1. Ru(0001) surface with a 1/4 ML p(2×2) oxygen adlayer in hcp hollow sites, surface Ru atom (bonded to 9 Ru, and to O of the adsorbate; 1.2 Å below the adsorbate-free surface's top heavy atom) beside intact adsorbed SiMe3(OH), adsorbed at an areal density of 0.99/nm²: PBEsol ΔSCF on r2SCAN+rVV10 geometries (remark: its lab check passed, but had no case like this) core-level Ru 3d5/2 binding energy (from the Fermi level, calibrated to one measured line) 279.75 eV, core-level Ru 3d5/2 binding-energy shift (relative to the substrate's own line) -0.24 eV